First-principles data

* ScCu2Ga/AlSb(110) Schottky contact: r2SCAN interface energy E_int 0.05 J m⁻²